{"compound": "Bi2 Ge1 Te4", "system": "freestanding sheet, +1.6% in-plane biaxial strain", "method": "DFT (r2SCAN)", "calculated band gap [eV]": 0.41}
{"compound": "C2 Sn1 Ti1", "space_group": "R-3m", "method": "revPBE", "calculated band gap [eV]": 0.00}
{"compound": "B1 barium selenide", "method": "DFT (PBEsol)", "calculated band gap [eV]": 1.93, "experiment": "band gap 3.7 eV"}
{"compound": "O2 Sn1 Zn1", "space_group": "P4mm", "system": "in the unit cell of CdSnO2", "method": "DFT (LDA)", "calculated band gap [eV]": 1.39}
{"compound": "Ge2V2Te5", "space_group": "P-3m1", "system": "on the lattice of Ge2Sb2Te5", "method": "hybrid DFT (HSE06)", "calculated band gap [eV]": 0.00}
{"compound": "rock-salt hafnium carbide", "system": "shear strain of +2.25% between the [001] and [110] directions", "method": "DFT (r2SCAN)", "calculated band gap [eV]": 0.00}
{"compound": "Br2 I1 K3", "space_group": "P-6m2", "system": "in the unit cell of Tl3Br2I", "method": "HSE06@PBE", "calculated band gap [eV]": 4.49}
{"compound": "Na2SnCl6 (sodium hexachlorostannate)", "space_group": "Fm-3m", "method": "HSE06@PBE", "calculated band gap [eV]": 3.68}
{"compound": "Ba3 O9 Sn2 Zr1", "space_group": "P4/mmm", "system": "+1% strain along [001], no Poisson relaxation", "method": "HSE06@PBE", "calculated band gap [eV]": 2.95}
{"compound": "Cd3 N1", "space_group": "P6322", "method": "r2SCAN+rVV10", "calculated band gap [eV]": 0.00}
{"compound": "Li2TaNbO6", "space_group": "I4mm", "system": "+1.5% biaxial strain in the (001) plane, other dimensions held", "method": "HSE06@PBE", "calculated band gap [eV]": 3.84}
{"compound": "hexagonal-diamond germanium", "space_group": "P63/mmc", "method": "hybrid DFT (HSE06)", "calculated band gap [eV]": 0.29}